Computed values

[r2SCAN] NiPPt [#11]: Ni–P nearest-neighbor distance = 2.22 Å, Pt–P nearest-neighbor distance = 2.37 Å
[r2SCAN+rVV10] BaTiSe3 (barium titanium selenide) [#12]: Ti–Se nearest-neighbor distance = 2.54 Å, Ba–Se nearest-neighbor distance = 3.29 Å
[r2SCAN+rVV10] Au4GeSb3Sr2 [#115]: Au–Sb nearest-neighbor distance = 2.66 Å, Au–Ge nearest-neighbor distance = 2.74 Å, Sr–Sb nearest-neighbor distance = 3.51 Å
[r2SCAN] Ag2ErHoSe4 [#35]: Ag–Se nearest-neighbor distance = 2.70 Å, Er–Se nearest-neighbor distance = 2.83 Å, Ho–Se nearest-neighbor distance = 2.84 Å
[r2SCAN] NiPdPt [Cmcm]: smallest nickel–nickel separation d_min = 2.44 Å, Ni–Pd nearest-neighbor distance = 2.47 Å, Ni–Pt nearest-neighbor distance = 2.59 Å
[r2SCAN] Al3LaRu2 [#63]: Ru–Al nearest-neighbor distance = 2.48 Å, La–Al nearest-neighbor distance = 3.10 Å
[r2SCAN] Sc4Cu3Ag [Pmmm]: Sc–Cu nearest-neighbor distance = 2.76 Å, Sc–Ag nearest-neighbor distance = 2.85 Å
[r2SCAN] Au2CaGe [#62]: Au–Ge nearest-neighbor distance = 2.60 Å, Ca–Au nearest-neighbor distance = 3.08 Å
[r2SCAN] As3GaLa2Pd4 [#115]: Pd–As nearest-neighbor distance = 2.47 Å, Pd–Ga nearest-neighbor distance = 2.53 Å, La–As nearest-neighbor distance = 3.28 Å
[r2SCAN] Lu4Os7Ge6 [Im-3m]: Os–Ge nearest-neighbor distance = 2.55 Å, Lu–Os nearest-neighbor distance = 2.92 Å
[r2SCAN+rVV10] C16H14NPS2 [Pc]: C–H nearest-neighbor distance = 1.08 Å, smallest carbon–carbon separation d_min = 1.36 Å, C–N nearest-neighbor distance = 1.37 Å, C–S nearest-neighbor distance = 1.66 Å, C–P nearest-neighbor distance = 1.80 Å
[r2SCAN+U+rVV10] Br2ClFe [#44]: Fe–Cl nearest-neighbor distance = 2.17 Å, Fe–Br nearest-neighbor distance = 2.52 Å
[r2SCAN+U] F4SnV [#65]: V–F nearest-neighbor distance = 2.07 Å, Sn–F nearest-neighbor distance = 2.38 Å
[r2SCAN] ZrNi6Sn [P4/mmm]: smallest nickel–nickel separation d_min = 2.61 Å, Ni–Sn nearest-neighbor distance = 2.61 Å, Zr–Ni nearest-neighbor distance = 2.62 Å
[r2SCAN+rVV10] BrO2SrTl [#11]: Tl–O nearest-neighbor distance = 2.03 Å, Sr–O nearest-neighbor distance = 2.45 Å, Tl–Br nearest-neighbor distance = 2.91 Å
[r2SCAN] Ga2Ir4MgNi [#123]: Ir–Ga nearest-neighbor distance = 2.57 Å, Ni–Ir nearest-neighbor distance = 2.57 Å, Mg–Ir nearest-neighbor distance = 2.64 Å